DFT results

Task: estimate the GGA-PBEsol result for Li<sub>2</sub>Au in Immm, orthorhombic.
Answer: density of states within about 0.2 eV of the Fermi level 0.277 states/eV per atom, mean Fermi velocity 7.969 10⁵ m/s, shear modulus (Hill average) 19.11 GPa, Young's modulus (Hill average) 50.90 GPa, Poisson's ratio (Hill average) 0.332 and longitudinal speed of sound in a polycrystal 3.106 km/s

Task: estimate the r2SCAN+rVV10 result for Ga<sub>5</sub>CoY in P4/mmm, tetragonal (on the lattice of UCoGa5).
Answer: density of states within about 0.2 eV of the Fermi level 0.242 states/eV per atom

Q: What does HSE give for Ag<sub>4</sub>Mg<sub>2</sub>Ca in I4/mmm, tetragonal (on the lattice of BaMg2Ag4) (remark: doubtful)?
A: The density of states within about 0.2 eV of the Fermi level is 0.243 states/eV per atom.

Task: estimate the r2SCAN+rVV10 result for rhombohedral phosphorus (-2% biaxial strain in the (0001) plane).
Answer: density of states within about 0.2 eV of the Fermi level 0.166 states/eV per atom, mean Fermi velocity 7.080 10⁵ m/s, energy relative to the unstrained cell 9.256 meV/atom and mean in-plane stress, positive in tension -4.515 GPa

Task: estimate the GGA-PBEsol result for Au<sub>2</sub>Ba in P6/mmm, hexagonal (on the lattice of BaGe2).
Answer: density of states within about 0.2 eV of the Fermi level 0.476 states/eV per atom, elastic constant C11 130.7 GPa, elastic constant C12 138.6 GPa, elastic constant C13 41.31 GPa, elastic constant C33 59.93 GPa and elastic constant C44 13.42 GPa

Task: estimate the HSE result for Cr<sub>4</sub>W<sub>4</sub>Ta in I4/mmm, tetragonal (+2% biaxial strain in the (001) plane).
Answer: density of states within about 0.2 eV of the Fermi level 0.379 states/eV per atom

Task: estimate the MS2 result for NiAs-type titanium monotelluride.
Answer: density of states within about 0.2 eV of the Fermi level 0.679 states/eV per atom and mean Fermi velocity 2.187 10⁵ m/s

Task: estimate the BEEF-vdW result for YGe2 in Cmcm (on the lattice of YSi2).
Answer: density of states within about 0.2 eV of the Fermi level 0.413 states/eV per atom

Q: What does GGA-PBEsol give for Au<sub>2</sub>PtLa in C2/c, monoclinic (at 1.5 GPa)?
A: The density of states within about 0.2 eV of the Fermi level is 0.440 states/eV per atom.

Task: estimate the rev-vdW-DF2 result for CoMnSb<sub>3</sub> in Cmmm, orthorhombic (on the lattice of MnCoBi3).
Answer: density of states within about 0.2 eV of the Fermi level 0.699 states/eV per atom, spin polarisation near the Fermi level -23.58 % and largest spin moment on one atom 3.580 μB

Task: estimate the SOGGA11 result for InAg<sub>8</sub> in I4/mmm, tetragonal (remark: doubtful).
Answer: density of states within about 0.2 eV of the Fermi level 0.319 states/eV per atom

Q: What does vdW-DF-C09 give for Mo<sub>4</sub>WSc in C2/m, monoclinic?
A: The density of states within about 0.2 eV of the Fermi level is 0.666 states/eV per atom.